At the r2SCAN meta-GGA level, Zr8NbBi2 (space group C2/m) shows an elastic constant (C11) of 137 GPa, an elastic constant (C12) of 69.7 GPa, an elastic constant (C13) of 72.6 GPa, an elastic constant (C22) of 162 GPa, an elastic constant (C23) of 62.5 GPa and an elastic constant (C33) of 182 GPa.
According to r2SCAN meta-GGA, monoclinic SrPd<sub>3</sub>P (space group #8) has a mean Bader basin volume (Sr) of 17.7 Å³, a mean Bader basin volume (Pd) of 20.5 Å³ and a mean Bader basin volume (P) of 15.5 Å³.
According to r2SCAN meta-GGA, tetragonal TiGa<sub>2</sub>Al (space group #119) has a mean interband ε2 from 800 to 2500 nm of 15.
At the r2SCAN meta-GGA level, orthorhombic LaAuZn<sub>2</sub> (space group #38) shows a reflectance (450 nm) of 59 %, a reflectance (550 nm) of 60 %, a reflectance (633 nm) of 62 % and a reflectance (650 nm) of 62 %.
At the r2SCAN meta-GGA level, cubic Fe<sub>2</sub>GaSi (space group #221) (remark: metallic, and in good metals electrons carry most of the heat) shows a bulk over shear modulus of 1.89, a longitudinal sound speed of 7.11 km/s, a transverse sound speed of 3.96 km/s, a mean sound speed of 4.41 km/s, a Debye temperature of 593 K and a minimum lattice thermal conductivity of 1.7 W/(m K).
According to r2SCAN meta-GGA, tetragonal CrPd<sub>5</sub>Au<sub>2</sub> (space group #139) has a unscreened plasma energy of free electrons of 5.39 eV, a least unscreened plasma energy over polarisations of 5.18 eV, a plasmonic quality −ε1/ε2 at 633 nm of 0.62, a sunlight absorbed by an opaque piece of 32 %, a daylight through a 10 nm film of 30 % and a width of hyperbolic range of 0.00 eV.
At the r2SCAN meta-GGA level, TiAl (space group I41/amd) shows a quadrupole coupling size (Al) of 6.49 MHz and a highest NQR line (Al) of 1.95 MHz.
According to r2SCAN + SOC, triclinic C<sub>26</sub>H<sub>32</sub>N<sub>2</sub>O<sub>8</sub> (space group #2) has a valence spin splitting of 0.00 meV, a valence spin splitting coefficient α of 0.00 eV Å, a conduction spin splitting of 0.00 meV and a conduction spin splitting coefficient α of 0.00 eV Å.
At the r2SCAN+rVV10 level, monoclinic LiCSO<sub>3</sub>F<sub>3</sub> (space group #14) shows an electron mass (along c) of 0.86 m_e, an electron mass (along b) of 1.1 m_e and an electron mass (normal to the bc plane) of 3.9 m_e.
At the r2SCAN meta-GGA level, Ba6Ti5S15F (space group C2221) shows a magnetic moment of 0.00 μB per atom.
At the r2SCAN meta-GGA level, tetragonal HfNi<sub>2</sub>ZnSb<sub>2</sub> (space group #122) shows a volume of 18.1 Å³ per atom.
According to r2SCAN meta-GGA, monoclinic Co<sub>3</sub>RuSb<sub>8</sub> (space group #10) has a permittivity at 633 nm (ε1) of 26 and a permittivity at 633 nm (ε2) of 18.
At the GW (G₀W₀@r2SCAN) level, trigonal BaSrZn<sub>2</sub>O<sub>2</sub>Se<sub>2</sub> (space group #156) shows a theoretical least direct gap of 3.63 eV, a quasiparticle weight at valence top of 0.78, a quasiparticle weight at conduction bottom of 0.82, a theoretical band gap with spin-orbit coupling of 3.53 eV and a theoretical least direct gap with spin-orbit coupling of 3.53 eV.
At the r2SCAN meta-GGA level, rhombohedral Ca<sub>3</sub>Pt<sub>8</sub>Ge (space group #160) shows a reflectance (450 nm) of 54 %, a reflectance (550 nm) of 56 %, a reflectance (633 nm) of 57 % and a reflectance (650 nm) of 57 %.
According to r2SCAN meta-GGA, triclinic Cu<sub>7</sub>Zn<sub>4</sub>Al (space group #2) has an elastic constant (C24) of -6.1 GPa, an elastic constant (C25) of 6.7 GPa, an elastic constant (C26) of 0.4 GPa, an elastic constant (C34) of 5.7 GPa, an elastic constant (C35) of 1.2 GPa and an elastic constant (C36) of 6.5 GPa.
At the r2SCAN meta-GGA level, rhombohedral Ba<sub>2</sub>Sr<sub>2</sub>Ca<sub>3</sub> (space group #166) shows a shear modulus of 6.7 GPa, a Young's modulus of 17.0 GPa, a Poisson ratio of 0.27, a density of 2.58 g/cm³, a hydrostatic bulk modulus of 12.1 GPa and a universal anisotropy index of 4.5.